Q: What does r2SCAN+rVV10 give for LiCaPaS4 (Imma)?
A: The number of 6d electrons per protactinium atom in filled states is 2.7, the number of 5f electrons per protactinium atom in filled states is 1.6, the centre of gravity of the occupied Pa 5f states with respect to the top of the valence band is -1.05 eV, the number of 3p electrons per sulfur atom in filled states is 4.7 and the centre of gravity of the occupied S 3p states with respect to the top of the valence band is -1.50 eV.

Q: What does DFT (r2SCAN) give for tetragonal CrRuGa (I4mm, No. 107)?
A: The imaginary part of the interband dielectric function at 0.5 eV is 25, the imaginary part of the interband dielectric function at 0.75 eV is 18, the imaginary part of the interband dielectric function at 1 eV is 25, the imaginary part of the interband dielectric function at 1.25 eV is 22, the imaginary part of the interband dielectric function at 1.5 eV is 24 and the imaginary part of the interband dielectric function at 2 eV is 30.

Q: What does r2SCAN+rVV10 give for orthorhombic NaLaUS₄ (Imma, No. 74)?
A: The La quadrupolar coupling magnitude is 44.4 MHz and the maximum lanthanum nuclear quadrupole resonance (NQR) frequency is 9.10 MHz.

Q: What does DFT (r2SCAN) give for orthorhombic Sr₂NiZnGa₂ (Ibam, No. 72)?
A: The unscreened Drude plasma energy is 3.11 eV, the unscreened plasma energy (minimum over polarisation directions) is 2.15 eV, the position of the lowest plasmon resonance is 11.41 eV, the negative of the ratio of the real to the imaginary part of the permittivity at 633 nm is 0.40, the percentage of solar radiation absorbed by an opaque slab is 42 % and the light transmittance τv of a 10 nm layer is 35 %.

Q: What does DFT (r2SCAN) give for tetragonal W₂AlB₂ (P4/mbm, No. 127)?
A: The unscreened Drude plasma energy is 4.60 eV, the unscreened plasma energy (minimum over polarisation directions) is 3.82 eV, the percentage of solar radiation absorbed by an opaque slab is 53 %, the light transmittance τv of a 10 nm layer is 29 % and the mean imaginary part of the interband dielectric function from 800 to 2500 nm is 9.1.

Q: What does r2SCAN+U+rVV10 give for trigonal Cr₃TeI₇ (P3m1, No. 156)?
A: The conduction-band effective mass is 0.81 m_e.

Q: What does DFT (r2SCAN) give for tetragonal Eu₄Cd₂TlPb (P4/mmm, No. 123)?
A: The DOS at EF is 0.57 per eV per atom.

Task: estimate the DFT (r2SCAN) result for cubic Y₂RuZn (Fm3̄m, No. 225).
Answer: L* 73, colour parameter a* 0.00, CIELAB yellow-blue coordinate b* -4 and chroma in the CIE L*a*b* colour space 4

Task: estimate the DFT (r2SCAN) result for tetragonal Pd₂CuAu (P4/mmm, No. 123).
Answer: avg. Bader vol. (Pd) 15.3 Å^3, avg. Bader vol. (Cu) 10.9 Å^3 and avg. Bader vol. (Au) 17.2 Å^3

Task: estimate the r2SCAN+U result for monoclinic LiCrW₂O₈ (C2/c, No. 15).
Answer: V/N 10.7 Å³/atom

Task: estimate the r2SCAN+rVV10 result for orthorhombic Cs₂CoPd₂S₄ (Fmmm, No. 69).
Answer: EFG Vzz (Cs) -5.75 ×10²¹ V/m², EFG asymmetry parameter η at the Cs site 0.14, Cs quadrupolar coupling magnitude 0.477 MHz, maximum cesium nuclear quadrupole resonance (NQR) frequency 0.102 MHz, EFG Vzz (Co) 11.4 ×10²¹ V/m² and EFG asymmetry parameter η at the Co site 0.83

Task: estimate the DFT (r2SCAN) result for orthorhombic Ca₂Ir₂Zn (Immm, No. 71).
Answer: bandgap calculated with spin–orbit coupling (SOC) 0.00 eV